Computed values

Crystal	Symmetry	Theory	Result
tetragonal ZrOSe	I-4m2, no. 119	DFT (PBEsol)	ρ 5.199 g/cm3; average nearest-neighbor distance 2.284 Å; unit-cell parameter a 4.957 Å; c-axis lattice parameter 9.684 Å; mean distance d_avg of the 3 nearest atoms from the Se site 2.517 Å
InGaNAs	Cm	r2SCAN meta-GGA	ρ 5.977 g/cm3; average nearest-neighbor distance 2.153 Å; unit-cell parameter a 12.63 Å; lattice constant b 3.712 Å; c-axis lattice parameter 10.80 Å; β angle of the conventional unit cell 115.9 °
trigonal Co5Al2Cu	P3m1, no. 156	DFT (PBEsol)	ρ 7.518 g/cm3; average nearest-neighbor distance 2.437 Å; unit-cell parameter a 2.584 Å; c-axis lattice parameter 15.74 Å; mean distance d_avg of the 12 nearest atoms from the Al site 2.533 Å
orthorhombic Mg2ZnSe2S	Cmc21, no. 36	r2SCAN meta-GGA	ρ 3.537 g/cm3; average nearest-neighbor distance 2.419 Å; unit-cell parameter a 12.32 Å; lattice constant b 7.053 Å; c-axis lattice parameter 6.571 Å; mean distance d_avg of the 4 nearest atoms from the Zn site 2.406 Å